Simulation summary

- hexagonal InY3O (space group P63/mmc): MACE-MPA-0 (machine-learned potential) bulk modulus B 62 GPa
- hexagonal Co3Rh3MoTa (space group P-6m2), neutral Mo antisite on the Co site, 24-atom supercell: r²SCAN DOS within ~0.4 eV of E_F 0.724 states/eV per atom, DOS spin polarization near E_F -23.50 %, total spin moment per cell 9.657 μ_B, highest spin magnetic moment among all atomic sites 1.457 μ_B
- tetragonal ZnCo3Sc4 (space group P4/mmm), Zn-site In, sublattice concentration 1/4: GGA-PBEsol DOS within ~0.4 eV of E_F 0.579 states/eV per atom, DOS spin polarization near E_F 8.39 %, highest spin magnetic moment among all atomic sites 0.458 μ_B
- tetragonal Ir2NbTiY (100) (space group I-4m2), 8.6 Å thick: HSE workfunction 3.99 eV
- TiMo6 (space group Fmmm), (100) surface, 7.8 Å film: DFT-LDA workfunction 4.27 eV
- orthorhombic CuCsSe (space group Cmcm): HSE calculated largest E_g near the Fermi energy 2.692 eV, calculated energy separation between the highest filled and lowest empty states 2.692 eV
- tetragonal TlNa2PS4 (100) (space group I-42m), 7.0 Å thick: HISS+SOC calculated energy gap 3.33 eV
- tetragonal W6Ta (space group I4/mmm): r²SCAN lattice parameter along the a axis 3.182 angstrom, c lattice constant 22.34 angstrom, ρ 18.85 g/cm3, average nearest-neighbour interatomic distance 2.742 angstrom, shortest nearest-neighbor distance 2.733 angstrom
- IrAlO4 (space group I41md): BEEF-vdW DOS within ~0.4 eV of E_F 0.335 states/eV per atom
- tetragonal Pd8Cr (100) (space group I4/mmm), 4.1 Å thick: r²SCAN (remark: not the ground state) DOS within ~0.2 eV of E_F 1.436 states/eV per atom, DOS spin polarization near E_F 22.64 %, highest spin magnetic moment among all atomic sites 3.369 μ_B
- tetragonal Pt5Co3 (110) (space group P4/mmm), 9.5 Å thick: HSEsol (remark: doubtful: the cells may be in different spin or electronic states, so their differences needn't come from the stated change) DOS within ~0.2 eV of E_F 0.278 states/eV per atom, DOS spin polarization near E_F -15.42 %, highest spin magnetic moment among all atomic sites 2.547 μ_B
- tetragonal Al2ZnPtY (space group I4mm): GGA-PBEsol bulk modulus B 107 GPa
- IrBi2 (space group C2/m), (001) surface, 17.5 Å film: GGA-PBEsol DOS within ~0.2 eV of E_F 0.545 states/eV per atom
- Sr3AsSb (space group Pmmn): HLE17 directionally averaged hole effective mass (harmonic mean) 1.044 m_0
- monoclinic ZnCd5S5Te (space group Cm), neutral S vacancy (site 5 of 5), 36-atom supercell: GW (G0W0@r2SCAN) calculated largest E_g near the Fermi energy 1.745 eV, calculated energy separation between the highest filled and lowest empty states 1.745 eV
- cubic GaSb, Ga-site Cu, sublattice concentration 1/16: r²SCAN lattice parameter along the a axis 6.104 angstrom, mean distance between the dopant and its 4 nearest neighbours 2.518 angstrom, change in average atomic volume -1.253 %
- HfSe4 (space group P4/mcc): HSE DOS within ~0.4 eV of E_F 0.080 states/eV per atom
- monoclinic Sn4NiPd (001) (space group P21/c), 10.2 Å thick: GGA-PBEsol surface formation energy 0.51 J/m^2
- monoclinic InCu2Pt3 (space group C2/m), Pt-site Ni (next to 6 Cu, 2 In and 4 Pt), sublattice concentration 1/18: HSE DOS within ~0.4 eV of E_F 0.272 states/eV per atom
- Ca5PdAu4, (110) film, about 8 Å thick: optPBE-vdW DOS within ~0.2 eV of E_F 0.609 states/eV per atom
- LaHfRh2 (space group P4/mmm): r²SCAN lattice parameter along the a axis 3.279 angstrom, c lattice constant 7.370 angstrom
- tetragonal CuAg2 (space group P4/mmm), neutral N in an interstitial position, 24-site supercell, μ_Ag at the Ag-rich limit: GGA-PBEsol energy of formation 1.84 eV
- epsilon-InAu3 (001), 5.1 Å thick: HSE DOS within ~0.2 eV of E_F 0.329 states/eV per atom
- TaSi (space group P213), (001) surface, 5.0 Å film: BEEF-vdW calculated energy gap 0.00 eV
- monoclinic Al7Ni5Ca (space group C2), Al-site Si (next to 6 Al and 4 Ni), sublattice concentration 1/14: DFT-LDA DOS within ~0.4 eV of E_F 0.464 states/eV per atom
- monoclinic Zn6S5Se (100) (space group C2), 11.5 Å thick: HSE12 (remark: doubtful: it includes the strain energy of another functional's geometry) surface formation energy 0.48 J/m^2
- monoclinic Pb2CaBr6 (space group C2/m): DFT-LDA average electron effective mass 0.53 m_0
- tetragonal Pd2NpGe2 (space group I4/mmm): r²SCAN magnetic moment 0.81 μ_B/atom
- hexagonal SnAuHf4N2 (11-20) (space group P-6m2), 4.8 Å thick: HSE calculated energy gap 0.00 eV
- tetragonal AuNiPdMn (space group I-4m2), Ni-site Ag, sublattice concentration 1/8: mBEEF (remark: doubtful: a reported test of magnetic order or of stability may not show what is said of it) total spin moment per cell 0.604 μ_B
- orthorhombic Ga3NP2 (010) (space group Imm2), 10.9 Å thick: GGA-PBEsol conduction band minimum below the vacuum level 4.83 eV
- trigonal TiSi2C3 (space group P3m1): r²SCAN lattice parameter along the a axis 3.146 angstrom, c lattice constant 7.868 angstrom